| Compound | Symmetry | Method | Formation energy [eV/atom] |
|---|---|---|---|
| ZrCuGe2 | P4/nmm | DFT-PBEsol | -0.57 |
| YAuAg | Cmcm | optB88-vdW | -0.69 |